Ta3CN2 (Amm2), (010) surface, 13.7 Å film; DFT-PBEsol; surface energy 3.49 J/m²
L11 NiCu, (10-10)-oriented surface, t_film = 5.0 Å; DFT-PBEsol; surface energy 2.36 J/m²
YScInN3 (P3m1), (11-20)-oriented surface, t_film = 6.7 Å; PET-OMAD-S+D3(BJ) (machine-learned potential); surface energy 2.58 J/m²
KHg2 (Imma), (100)-oriented surface, t_film = 7.6 Å; SevenNet-0 (machine-learned potential); surface energy 0.13 J/m²
Fe5Co (Cmmm), (010)-oriented surface, t_film = 4.0 Å; DFT-r2SCAN (remark: doubtful: it includes the strain energy of another functional's geometry); surface energy 2.55 J/m²
BaSrF4 (R-3m), (11-20)-oriented surface, t_film = 4.3 Å; DFT-PBE; surface energy 0.37 J/m²
CoPtSi2 (Pmc2_1), (010)-oriented surface, t_film = 17.7 Å; DFT-r2SCAN; surface energy 2.22 J/m²
VMoGe4 (P2_1/m), (010)-oriented surface, t_film = 3.4 Å; DFT-PBEsol (remark: doubtful: it includes the strain energy of another functional's geometry); surface energy 1.79 J/m²
MgCdSTe (R3m), (11-20) surface, 6.5 Å film; RPBE+D3 (remark: doubtful: it includes the strain energy of another functional's geometry); surface energy 0.43 J/m²
GeSi2C2Sn (P3m1), (11-20)-oriented surface, t_film = 7.0 Å; PET-MAD-S 1.6 (machine-learned potential); surface energy 1.16 J/m²
AlSb, (110)-oriented surface, t_film = 8.7 Å; CHGNet 0.3.0+D3(BJ) (machine-learned potential); surface energy 0.53 J/m²
3R-LaCuO2, (11-20)-oriented surface, t_film = 5.8 Å; DFT-PBE; surface energy 0.74 J/m²
TiO2 (Pnma), (010) surface, 5.5 Å film; PET-MAD-S 1.6 (machine-learned potential); surface energy 0.46 J/m²; vs observed: TiO2 (rutile, P42/mnm): mean surface energy = 2.2 J/m² (anhydrous surface)
ilmenite CdTiO3, (10-11)-oriented surface, t_film = 13.0 Å; MACE-MPA-0+D3(BJ) (machine-learned potential); surface energy 1.27 J/m²
NaBi (P4/mmm), (101)-oriented surface, t_film = 8.5 Å; DFT-PBE; surface energy 0.28 J/m²
Hf4N3 (I4/mmm), (100) surface, 6.8 Å film; PET-OMat-S (machine-learned potential); surface energy 1.62 J/m²